orthorhombic Ag7Cd (space group Fmmm), in the Ag7In lattice | DFT-r2SCAN | bulk elastic modulus 93 GPa
rhombohedral Mg2NiGaO6 (space group R3), +1% (0001) biaxial strain | MACE-MPA-0 (machine-learned potential) | energy difference ΔE with respect to the unstrained lattice 1.575 meV/atom | mean in-plane stress σ∥ (positive = tensile) 2.511 GPa
TiTaFeNi (space group F-43m) | DFT (LDA) | magnetic moment per atom 0.00 Bohr magnetons per atom
tetragonal Y2AsBi (space group P4/mmm) | HSE03 | cell volume per atom 28.0 Å3/atom
Fe5Ga4Si (space group P4/mmm) | DFT-PBEsol | density 8.607 g cm⁻³ | ⟨dNN⟩ 2.436 Å | a 2.810 Å | c lattice constant 14.32 Å | avg. 1NN shell distance (Ga site) 2.565 Å
rhombohedral La2FeNiO6 (space group R-3) | PET-OMat-S (machine-learned potential) | shear modulus (VRH average) 66.67 GPa | Young's modulus E in the Hill approximation 173.7 GPa | stiffness matrix element C11 240.2 GPa | stiffness matrix element C12 113.2 GPa | stiffness matrix element C13 91.79 GPa | stiffness matrix element C33 247.1 GPa
tetragonal Ba2Sc2O5 (space group P4/mmm) | DFT-r2SCAN | shear modulus (VRH average) 49.92 GPa | Young's modulus E in the Hill approximation 130.9 GPa | stiffness matrix element C11 177.1 GPa | stiffness matrix element C12 139.8 GPa | stiffness matrix element C13 66.35 GPa
orthorhombic Rh4CuAl3 (space group Pmmm) | DFT-PBEsol | DOS within ~0.2 eV of EF 0.423 states/eV per atom